Calculated properties

compound; symmetry; system; functional; result
ordered Mg₀.₅Zn₀.₅S; Pna2₁, No. 33; Se at the S position (Se_S) (site 2 of 2), 1 in 16; revPBE0; "computed largest spacing between adjacent energy levels near the Fermi level 4.616 eV; computed highest occupied to lowest unoccupied eigenvalue gap 4.616 eV"
(100) LaRuPdSi₂ surface; I4̄m2, No. 119; 10.3 Å film; PET-MAD-S 1.6 (machine-learned potential); γ_surf 1.65 J/m2
(010) PtPdTeSe₃ surface; Pc, No. 7; 18.0 Å film; HSE12s; DOS within ~0.2 eV of E_F 0.254 states/eV per atom
BaPtZn; P63/mmc; Cd substituting for Zn, 1 in 12; HSE06; DOS within ~0.4 eV of E_F 0.356 states/eV per atom